DFT results

Q: What does r2SCAN meta-GGA give for Ge5 Mg2 N8 [P21/m]?
A: The density ρ is 4.89 g/cc, the decomposition energy (negative if stable) is 84 meV per atom and the cohesive energy per atom is 4.46 eV/atom.

Task: estimate the r2SCAN meta-GGA result for GeS2 [I-42d].
Answer: density ρ 3.13 g/cc, decomposition energy (negative if stable) 7 meV per atom and cohesive energy per atom 3.66 eV/atom
As measured, GeS2 (phase not stated) has a density of 2.9 g/cm³ and a cohesive energy of 3.63 eV per atom (heats of formation).

Q: What does DFT (PBEsol) give for W2Be5B4 [Fmmm]?
A: The density ρ is 8.07 g/cc, the decomposition energy (negative if stable) is 212 meV per atom and the DOS at the Fermi level is 0.32 per eV per atom.

Q: What does r2SCAN meta-GGA give for pyrite-type PbO2?
A: The density ρ is 10.24 g/cc, the decomposition energy (negative if stable) is 34 meV per atom, the cohesive energy per atom is 3.72 eV/atom and the DOS at the Fermi level is 0.05 per eV per atom.
In the lab, PbO2 (P42/mnm) shows a cohesive energy of 232 kcal/mol. In the lab, PbO2 (plattnerite, P42/mnm) shows a density of 9.64 g/cm³.

Q: What does r²SCAN+rVV10 give for Nb2PdTe6 [P-31m]?
A: The density ρ is 7.03 g/cc, the cohesive energy per atom is 4.01 eV/atom and the DOS at the Fermi level is 0.659 per eV per atom.

Q: What does r2SCAN meta-GGA give for C4 Nb1 Ti3 [I4/mmm]?
A: The density ρ is 5.66 g/cc, the decomposition energy (negative if stable) is -1 meV per atom, the cohesive energy per atom is 7.29 eV/atom and the DOS at the Fermi level is 0.23 per eV per atom.

Q: What does r2SCAN meta-GGA give for Ga1 Ge1 N1 O2 [C2/m]?
A: The density ρ is 6.01 g/cc and the cohesive energy per atom is 4.74 eV/atom.

Task: estimate the r2SCAN meta-GGA result for O4 Sc1 Ta1 [P-421m].
Answer: density ρ 6.78 g/cc, decomposition energy (negative if stable) 19 meV per atom and cohesive energy per atom 7.35 eV/atom

Task: estimate the r2SCAN meta-GGA result for O1 Sr1 Te1 Zn1 [R3m].
Answer: density ρ 5.25 g/cc, decomposition energy (negative if stable) 2 meV per atom and cohesive energy per atom 3.92 eV/atom

Q: What does r²SCAN+rVV10 give for Ag3 Li1 O6 Si2 [Pca21]?
A: The density ρ is 5.45 g/cc, the decomposition energy (negative if stable) is 27 meV per atom and the cohesive energy per atom is 5.03 eV/atom.

Q: What does r2SCAN meta-GGA give for Na1 Ni4 O5 [C2/m]?
A: The density ρ is 6.10 g/cc, the decomposition energy (negative if stable) is 31 meV per atom, the cohesive energy per atom is 4.62 eV/atom and the DOS at the Fermi level is 0.45 per eV per atom.

Task: estimate the r2SCAN meta-GGA result for Mg1 Se3 Si1 [Cm].
Answer: density ρ 3.76 g/cc, decomposition energy (negative if stable) 124 meV per atom and cohesive energy per atom 3.59 eV/atom